Simulation summary

crystal; space group; system; theory; max. d_eff (phase-matched, λ = 1550 nm) [pm/V]; d_eff²/n³ for phase-matched SHG at 1550 nm [pm²/V²]; d_powder(1550 nm) [pm/V]; d_max at 1550 nm for E(2ω) ∥ E(ω) [pm/V]
tetragonal Zn2GeSe4; #121; wavelength: 1550; at 1550 nm, r2SCAN carried to HSE06's gap by Miller's rule; 0.00; 0.00; 29.62; 40.46